Computed values

Calculations on MnCrTi(PO$_4$)$_3$ (space group No. 161) with r2SCAN+U (remark: the magnetic order is undecided) yield a largest atomic moment of 4.33 μB, a magnetisation of 0.11 T and a lead of parallel spins over the best other order of -9 meV per magnetic atom.
Calculations on Zr$_6$MnBi$_2$ (space group No. 189) with r2SCAN yield a largest atomic moment of 3.02 μB, a magnetisation of 0.00 T, a size of the spin polarisation at Fermi level of 0.00 % and a lead of parallel spins over the best other order of -15 meV per magnetic atom.
With r2SCAN+rVV10, we obtain for V2Se3 (space group C2/m) a largest atomic moment of 1.28 μB and a magnetisation of 0.00 T.
Calculations on Gd$_2$O$_3$ (gadolinia) (space group No. 206) with r2SCAN (remark: the magnetic order is undecided) yield a largest atomic moment of 6.86 μB, a magnetisation of 0.00 T and a lead of parallel spins over the best other order of -5 meV per magnetic atom.